{"formula": "aqueous conversion of [Ti(C4H5NO4)(OH)2(H2O)] (distorted octahedral, singlet, ligand bound by 1 amine N and 2 carboxyl O) to [TiO(C4H5NO4)(H2O)3] (pentagonal bipyramidal, singlet, ligand bound by 1 amine N and 2 carboxyl O)", "case": "balanced by liquid water; ligand, in any protonation state: iminodiacetate", "xc": "ωB97M-V/SMD//B3LYP-D4 with no outer waters", "remark": "not checked against measurements", "standard Gibbs energy change at 25 °C [kJ/mol]": 14.0}
{"formula": "aqueous conversion of [Co(OH)2(H2O)4]⁺ (octahedral, singlet) to [Co(OH)2(H2O)3]⁺ (trigonal bipyramidal, quintet)", "case": "equation balanced using liquid H2O", "xc": "LC-ωPBE-D3(BJ)/SMD//B3LYP-D4 with no outer waters", "remark": "not checked against measurements", "standard Gibbs energy change at 25 °C [kJ/mol]": -4.7}
{"formula": "aqueous conversion of [Mo(OH)3(H2O)3]⁺ (distorted octahedral, triplet) to [Mo(OH)3(H2O)2]⁺ (trigonal bipyramidal, triplet)", "case": "equation balanced using liquid H2O", "xc": "ωB97M-V/SMD//B3LYP-D4 with no outer waters", "remark": "not checked against measurements", "standard Gibbs energy change at 25 °C [kJ/mol]": -0.7}
{"formula": "aqueous conversion of [In(C2H7O7P2)(H2O)4]²⁺ (octahedral, singlet, ligand bound by 2 phosphoryl O, protonated at alcohol O and phosphoryl O ×3) to [In(C2H7O7P2)(H2O)5]²⁺ (octahedral, singlet, ligand bound by 1 phosphoryl O, protonated at alcohol O and phosphoryl O ×3)", "case": "balanced by liquid water; ligand, in any protonation state: 1-hydroxyethane-1,1-diphosphonate", "xc": "ωB97M-V/SMD//B3LYP-D4 with 12 explicit outer waters and a learned potential's vibrations", "remark": "not checked against measurements; unsure by about 10 kJ/mol", "standard Gibbs energy change at 25 °C [kJ/mol]": 8.0}
{"formula": "aqueous conversion of [Al(C6H8N3O2)(H2O)3]²⁺ (octahedral, singlet, ligand bound by 1 amine N, 1 carboxyl O and 1 ring N, protonated at ring N) to [Al(C6H10N3O2)(OH)2(H2O)2]²⁺ (trigonal bipyramidal, singlet, ligand bound by 1 carboxyl O, protonated at amine N and ring N ×2)", "case": "balanced by liquid water; ligand, in any protonation state: L-histidinate", "xc": "r²SCAN-D4/SMD//B3LYP-D4 with no outer waters", "remark": "not checked against measurements", "standard Gibbs energy change at 25 °C [kJ/mol]": -5.8}
{"formula": "aqueous conversion of [MoF(OH)4(H2O)]⁻ (distorted octahedral, triplet) to [MoF(OH)4]⁻ (trigonal bipyramidal, triplet)", "case": "equation balanced using liquid H2O", "xc": "r²SCAN-D4/SMD//B3LYP-D4 with no outer waters", "remark": "not checked against measurements", "standard Gibbs energy change at 25 °C [kJ/mol]": -11.9}
{"formula": "aqueous conversion of [ZrF2(H2O)6]²⁺ (dodecahedral, singlet) to [ZrF2(H2O)5]²⁺ (capped trigonal prismatic, singlet)", "case": "equation balanced using liquid H2O", "xc": "ωB97M-V/SMD//B3LYP-D4 with no outer waters", "remark": "not checked against measurements", "standard Gibbs energy change at 25 °C [kJ/mol]": 5.1}
{"formula": "aqueous conversion of [BiCl2(H2O)6]⁺ (dodecahedral, singlet) to [BiCl2(H2O)4]⁺ (pentagonal pyramidal, singlet)", "case": "equation balanced using liquid H2O", "xc": "r²SCAN-D4/SMD//B3LYP-D4 with no outer waters", "remark": "not checked against measurements", "standard Gibbs energy change at 25 °C [kJ/mol]": 0.7}
{"formula": "aqueous conversion of [Bi(NH3)2(H2O)6]³⁺ (dodecahedral, singlet) to [Bi(NH3)2(H2O)5]³⁺ (pentagonal bipyramidal, singlet)", "case": "equation balanced using liquid H2O", "xc": "PBE0-D3(BJ)/SMD//B3LYP-D4 with no outer waters", "remark": "not checked against measurements", "standard Gibbs energy change at 25 °C [kJ/mol]": -2.6}
{"formula": "aqueous conversion of [Zn(C2O4)2(H2O)]²⁻ (trigonal bipyramidal, singlet, ligand bound by 4 carboxyl O) to [Zn(C2O4)2(H2O)2]²⁻ (octahedral, singlet, ligand bound by 4 carboxyl O)", "case": "balanced by liquid water; ligand, in any protonation state: oxalate", "xc": "ωB97M-V/SMD//B3LYP-D4 with 12 explicit outer waters and a learned potential's vibrations", "remark": "not checked against measurements; unsure by about 10 kJ/mol", "standard Gibbs energy change at 25 °C [kJ/mol]": 0.0}
{"formula": "the aqueous conversion of [Bi(OH)(H2O)5]²⁺ (pentagonal pyramidal, singlet) to [Bi(OH)(H2O)6]²⁺ (pentagonal bipyramidal, singlet)", "case": "balanced by liquid water", "xc": "ωB97M-V/SMD//B3LYP-D4 with 12 explicit outer waters and a learned potential's vibrations", "remark": "not checked against measurements; unsure by about 10 kJ/mol", "standard Gibbs energy change at 25 °C [kJ/mol]": 4.0}
{"formula": "aqueous conversion of [HfF4(H2O)2] (octahedral, singlet) to [HfF4(H2O)3] (capped trigonal prismatic, singlet)", "case": "equation balanced using liquid H2O", "xc": "PBE0-D3(BJ)/SMD//B3LYP-D4 with no outer waters", "remark": "not checked against measurements", "standard Gibbs energy change at 25 °C [kJ/mol]": 21.5}